When a C atom (in C12H15Hf; bonded to H, 2 C and Hf; one of 8 alike) of the adsorbed product of the step O-Hf(MeCp)2(OMe)* → O-HfH(MeCp)2* + H2C=O (earlier: Hf(MeCp)2Me(OMe) binds at O-H and loses Me as CH4) on (101) face of alpha-cristobalite SiO$_2$ carrying 4.9 hydroxyls per square nanometre as single silanols (coverage 0.61 × 10¹⁴ cm⁻²) is calculated with PBEsol ΔSCF on r2SCAN+rVV10 geometries (remark: not checked against measurements; the product may have lower forms), the core-level C 1s binding-energy shift (relative to C bonded to H, 2 C and Hf in gaseous Hf(MeCp)2Me(OMe), a mean over 4 such atoms) is 0.40 eV.
When a C atom (bonded to 3 H and C; one of 6 alike) of intact adsorbed Mo(NtBu)2(NMe2)2 on amorphous Al$_2$O$_3$ surface with OH at an areal density of 7.2 nm⁻² (coverage 0.45 × 10¹⁴ cm⁻²) is calculated with PBEsol ΔSCF on r2SCAN+rVV10 geometries (remark: not checked against measurements; one small patch, and a learned potential made the glass; the surface is metastable, as it has a lower form; at best metastable, as a reacted form is lower; a bond of the surface opens), the core-level C 1s binding-energy shift (relative to C bonded to 3 H and C in gaseous Mo(NtBu)2(NMe2)2) is 0.29 eV.
We ran PBEsol ΔSCF on r2SCAN+rVV10 geometries on a C atom (in C13H17HfO; bonded to 3 C and Hf; one of 2 alike) of reacted Hf(MeCp)2Me(OMe) (split into C13H17HfO (on Ru) and CH3 (on Ru)) on clean Ru(0001) (coverage 0.63 × 10¹⁴ cm⁻²) (remark: not checked against measurements; other products may be lower) and found that its core-level C 1s binding-energy shift (relative to C bonded to 3 C and Hf in gaseous Hf(MeCp)2Me(OMe), after adding the adsorbate-free surface's work function) is -0.16 eV.
When a C atom (bonded to 3 H and C) of intact adsorbed Pt(MeCp)Me3 on hydroxylated m-ZrO$_2$($\bar{1}$11) at a bridging OH coverage of 4.5 nm⁻² (coverage 0.75 × 10¹⁴ cm⁻²) is calculated with HSE06 ΔSCF on r2SCAN+rVV10 geometries (remark: not checked against measurements), the core-level C 1s binding-energy shift (relative to C bonded to 3 H and C in gaseous Pt(MeCp)Me3) is -0.84 eV.
When a C atom (in C4F5; bonded to 2 F and C) of reacted hexafluorobutadiene (split into F (on Hf) and C4F5 (on O)) on hydroxylated monoclinic HfO$_2$($\bar{1}$11) slab carrying 2.3 terminal OH groups, 2.3 bridging OH groups and 2.3 H$_2$O molecules per square nanometer of surface (coverage 0.76 × 10¹⁴ cm⁻²) is calculated with HSE06 ΔSCF on r2SCAN+rVV10 geometries (remark: not checked against measurements; other products may be lower; less sure, as electrons probably drifted into a level that the hole pulls down), the C 1s XPS chemical shift referenced to the C atom bonded to C and 2 F in the free C$_4$F$_6$ molecule is -2.07 eV.
We ran PBEsol ΔSCF on r2SCAN+rVV10 geometries on a C atom (in C6H17HfN3; bonded to 3 H and N; 3.3 Å above the adsorbate-free surface's top heavy atom; one of 2 alike) of reacted Hf(NMe2)4 (split into C6H17HfN3 (on N and Si), H (on N) and C2H6N (on Si)) on bare (10$\bar{1}$0)-oriented β-Si$_3$N$_4$ surface (coverage 0.76 × 10¹⁴ cm⁻²) (remark: not checked against measurements; other products may be lower) and found that its C 1s CLS referenced to C bonded to 3 H and N in free Hf(NMe2)4, average of 8 like atoms is 0.62 eV.
When a C atom (in C5H7NiO2; bonded to H and 2 C) of the adsorbed product of the step Si-H* + Ni(acac)2 → Si-Ni(acac)* + Hacac on Si(100)-(2×1) with two H atoms per dimer, one at each end (coverage 0.85 × 10¹⁴ cm⁻²) is calculated with HSE06 ΔSCF on r2SCAN+rVV10 geometries (remark: not checked against measurements; the product may have lower forms), the core-level C 1s binding-energy shift (relative to C bonded to H and 2 C in gaseous Ni(acac)2) is -1.02 eV.
When an added C atom (bonded to 4 C at 1.65 to 1.71 Å; 3.7 Å into the 4H-SiC from the interface) at C on Si's site (charge 0; 3.7 Å into the 4H-SiC from the interface) in a stack of nitrided 4H-SiC(11$\bar{2}$0)/SiO$_2$ stack is calculated with PBEsol ΔSCF on HSE06 geometries (remark: atoms' shifts narrowly missed their lab check; one small model of the interface), the C 1s XPS peak shift toward higher binding energy relative to the mean line inside defect-free 4H-SiC is 3.36 eV, the C 1s ΔBE (initial-state part, ref. mean BE inside 4H-SiC without the defect) is 3.46 eV and the C 1s final-state shift with respect to the mean line in the interior of pristine 4H-SiC is -0.10 eV.